Mn2FePd5 (space group I4/mmm) by r²SCAN -> real part of the dielectric function at 633 nm -0.80, absorptive part ε_2 of the complex permittivity for 633 nm light 31
Sr2Pt3Al4Si (space group P-4m2) by r²SCAN -> real part of the dielectric function at 633 nm -11, absorptive part ε_2 of the complex permittivity for 633 nm light 21
In2AgCa6 (space group P4_2/mnm) by r²SCAN -> real part of the dielectric function at 633 nm -12, absorptive part ε_2 of the complex permittivity for 633 nm light 13
Hf3GeCN (space group P-3m1) by r²SCAN -> real part of the dielectric function at 633 nm -3.7, absorptive part ε_2 of the complex permittivity for 633 nm light 21
Al3Ga2CuY3 (space group P-62m) by r²SCAN -> real part of the dielectric function at 633 nm 2.3, absorptive part ε_2 of the complex permittivity for 633 nm light 22
Ag8ZnAl2 (space group C2/m) by r²SCAN -> real part of the dielectric function at 633 nm -14, absorptive part ε_2 of the complex permittivity for 633 nm light 8.6
Al9Pt3Ca2 (space group Cmcm) by r²SCAN -> real part of the dielectric function at 633 nm 19, absorptive part ε_2 of the complex permittivity for 633 nm light 24
CaAg3Al2 (space group Cmmm) by r²SCAN -> real part of the dielectric function at 633 nm -5.3, absorptive part ε_2 of the complex permittivity for 633 nm light 11
NbAu4 (space group I4/mmm) by r²SCAN -> real part of the dielectric function at 633 nm -9.8, absorptive part ε_2 of the complex permittivity for 633 nm light 15
PdSe2 (space group Pnnm) by r²SCAN -> real part of the dielectric function at 633 nm -2.1, absorptive part ε_2 of the complex permittivity for 633 nm light 15
ScLa3Sb5 (space group P6_3/mcm) by r2SCAN+rVV10 -> real part of the dielectric function at 633 nm 6.6, absorptive part ε_2 of the complex permittivity for 633 nm light 18
Al3Ni2Mg (space group P4/mmm) by r²SCAN -> real part of the dielectric function at 633 nm -7.7, absorptive part ε_2 of the complex permittivity for 633 nm light 15